We ran DFT-LDA on the (100) surface of In2GaN3 (Cmc21, #36) (d_slab = 10.4 Å) and found that its valence band maximum below the vacuum level is 5.51 eV.
When the (010) surface of Cu3Al (P21/m) (5.4 Å film) is calculated with PBE+D3 (remark: doubtful: it includes the strain energy of another functional's geometry), the surface energy per unit area is 2.13 J/m2.